Calculated properties

r2SCAN predicts that the (100) face of Ba4Sn3O10 [Cmce] (terminated by a half-occupied layer of O over 2 O and Ba4Sn3O4) has a filled surface-state position with respect to the VB maximum of 0.74 eV, an E_CBM − ESS (lowest unoccupied surface state) of 0.32 eV and a mean tensile surface stress (τ11 + τ22)/2 of 0.4 N/m.